the aqueous conversion of [MoO2(H2PO4)2(OH)(H2O)]⁻ (distorted octahedral, singlet, ligand bound by 2 phosphoryl O, protonated at phosphoryl O ×4) to [MoO2(HPO4)(H3PO4)(OH)]⁻ (octahedral, singlet, ligand bound by 3 phosphoryl O, protonated at phosphoryl O ×4) (balanced by liquid water; ligand, in any protonation state: phosphate) was studied in r2SCAN-D4/SMD//B3LYP-D4 with no outer waters (remark: not checked against measurements), where its ΔG° at 25 °C equals -6.0 kJ mol⁻¹.
Within PBEsol ΔSCF on r2SCAN geometries, an O atom (bonded to 2 Al at 1.84 to 1.85 Å and 1 W at 2.17 Å; 3.1 Å from the defect's centre; 2.2 Å into the amorphous Al2O3 from the electrode's outer plane) at Al on W's site (in the electrode's outer plane) in a stack of amorphous Al2O3 between W(110) electrodes with 6.2 more O per nm² (remark: atoms' shifts narrowly missed their lab check; one small model of the interface; the stack has a lower, rebuilt form; includes a wider rearrangement of the stack; the oxide's binding energies are probably too high) is found to have an O 1s BE (vs. E_F, calibrated to one measured line) of 530.75 eV.
the gas-phase reaction CoCp(C2H4)2 + H2 → CoH(C2H4)2 + CpH was studied in transition-state theory on ωB97M(2)//PBE0-D3(BJ) (remark: not checked against measurements; the saddle lies below the separated products; far from the other functionals; a ground state's spin is unsure; the products need a change of spin; oxidative addition wasn't searched), where its log10 of the rate per molecule in s⁻¹ at a co-reactant partial pressure of 100 Pa and 200 °C equals -28.4, its log10 of the rate per molecule in s⁻¹ at a co-reactant partial pressure of 100 Pa and 300 °C equals -22.6 and its log10 of the rate per molecule in s⁻¹ at a co-reactant partial pressure of 100 Pa and 400 °C equals -18.5.
Within ωB97M-V/C-PCM//B3LYP-D4, the aqueous cleavage of the Si-N bond of Si(NH2)2F-NHSiH3 (a cluster model of silicon nitride) by HF2⁻ (1 further explicit water, etchant at 1 mol/L, associative path) (remark: this method missed its lab check; the change with temperature is unreliable; probably overstates the barrier, as another protonated group would leave first; with so few waters the separated reactants lie too high, so the etchant seems too reactive; ωB97M-V's Si-N barriers are far below those from measured etch rates) is found to have a lg(k/s⁻¹) per bond from Eyring theory at 80 °C and c(etchant) = 1 mol/L of 4.8.
the gas-phase dissociative ionization e⁻ + CHF2CHF → CHF2CF⁺ + H + 2 e⁻ (parent molecule: 1,2,2-trifluoroethyl radical) was studied in PBE0-D3(BJ)//ωB97X-D3(BJ) (remark: not checked against measurements), where its reaction threshold energy from thermochemistry at 0 K equals 14.05 eV.
Within r2SCAN+rVV10, the etch step *OH + *OH → *O + H2O(g) (H2O forming from OH and a neighbouring OH; once the site has reacted with 2 HF) on bare (100)-oriented MgO substrate (1.41 nm² slab model) (remark: the saddle covers only a later part of the step) is found to have a O-H distance at the transition state (a bond that the reaction forms) of 1.39 Å, an oxygen–hydrogen separation in the transition state for the bond that breaks of 1.07 Å, a O-Mg distance at the transition state (a bond that the reaction breaks, shortest of 5) of 2.02 Å and a O-Mg distance at the transition state (a bond that the reaction breaks, longest of 5) of 4.21 Å.
Within transition-state theory on optB88-vdW//r2SCAN+rVV10, the reaction Mo(PhEt)2 → Mo(PhEt)* + PhEt* (Mo(PhEt)2 = bis(ethylbenzene)molybdenum) at a full inhibitor layer of ethanol (bound by EtOH → C2H5O* + ½ H2; 6.7 per nm²) on bare TiN(100) (1.78 nm² cell, gas at 10 Pa) (remark: not checked against measurements; a structure isn't fully relaxed; a surface atom is drawn up, over an unknown barrier; from a constrained structure, not a true saddle; its electronic state is in doubt; with estimated vibrations) is found to have a log10(k/s⁻¹) from the adsorbed state at 250 °C of -66.1.
Within PBE0-D3(BJ), the gas-phase reaction B(NiPr2)3 → BH(NiPr2)2 + iPrN=CMe2 (remark: not checked against measurements) is found to have a reaction enthalpy ΔH_r at T = 298 K of 90.9 kJ mol⁻¹ and a reaction entropy at 298 K and 1 bar of 246 J/(mol K).
the reaction Cu(acac)2(g) + 4 AlH3(N(CH3)3)(g) → CuAl2(s) + 2 AlH2(acac)(g) + 4 N(CH3)3(g) + 4 H2(g) (acac: acetylacetonate) was studied in RPBE//rev-vdW-DF2 (remark: this method missed its lab check, putting depositions too far uphill), where its E_elec(products) − E_elec(reactants) equals -4.34 eV, its Δ_rG at 200 °C, p_i = 1 bar for every gas equals -7.57 eV, its Δ_rG at 300 °C, p_i = 1 bar for every gas equals -8.19 eV and its Δ_rG at 400 °C, p_i = 1 bar for every gas equals -8.82 eV.
H grain boundary diffusion along the Σ9 (221)[1-10] symmetric tilt boundary in fcc Rh was studied in r2SCAN meta-GGA (remark: this method missed its lab check), where its H interstitial migration barrier along [1-10] equals 0.11 eV and its H interstitial migration barrier along [11-4] equals 0.55 eV.
the gas-phase dissociative electron attachment e⁻ + Zn(SiMe3) → Zn + SiMe3⁻ was studied in r2SCAN-D4//ωB97X-D3(BJ) (remark: not checked against measurements), where its reaction threshold energy from thermochemistry at 0 K equals -0.03 eV.
Within RPBE//rev-vdW-DF2, the reaction 103/5 Mo(s) + Mo(PF3)6(g) → 6 Mo3P(s) + 18/5 MoF5(s) (remark: this method missed its lab check, putting depositions too far uphill) is found to have an E_elec(products) − E_elec(reactants) of -2.52 eV, a Δ_rG at 200 °C, p_i = 1 bar for every gas of -1.84 eV, a Δ_rG at 300 °C, p_i = 1 bar for every gas of -1.67 eV and a Δ_rG at 400 °C, p_i = 1 bar for every gas of -1.52 eV.